First-principles data

r2SCAN+SOC run on Au2ZnGeSe4 (space group I-42m, #121) finished: density of states within about 0.2 eV of the Fermi level = 0.050 states/eV per atom
hybrid DFT (HSE06) run on Zr4ZnSn (space group I422, #97) finished: density of states within about 0.2 eV of the Fermi level = 0.826 states/eV per atom
hybrid DFT (HSE06) run on copper (Cu), under +3.6% shear between [001] and [110] finished: density of states within about 0.2 eV of the Fermi level = 0.229 states/eV per atom, mean Fermi velocity = 14.39 10⁵ m/s, energy relative to the unstrained cell = 1.389 meV/atom, shear stress = 1.755 GPa
vdW-DF-cx run on Ag2CuIn (space group P4/mmm) finished: density of states within about 0.2 eV of the Fermi level = 0.289 states/eV per atom, mean Fermi velocity = 11.60 10⁵ m/s